Computed values

an adlayer of atomic Ru on Ru(0001), 1.02 nm² cell by optB88-vdW//rev-vdW-DF2 (remark: not checked against measurements) → average formation energy per adsorbed species at 1.0 per square nanometre, referred to solid ruthenium 1.26 eV, average formation energy per adsorbed species at 15.7 per square nanometre, referred to solid ruthenium 0.00 eV
an adlayer of SiCl on Ir(111), 1.03 nm² cell by RPBE//rev-vdW-DF2 → ΔE$_f$ per adsorbate at θ = 7.8 nm⁻² (ref. SiH$_4$(g), HCl(g), H$_2$(g)) -2.10 eV, ΔE$_f$ per adsorbate at θ = 8.7 nm⁻² (ref. SiH$_4$(g), HCl(g), H$_2$(g)) -1.86 eV, ΔE$_f$ per adsorbate at θ = 9.7 nm⁻² (ref. SiH$_4$(g), HCl(g), H$_2$(g)) -1.57 eV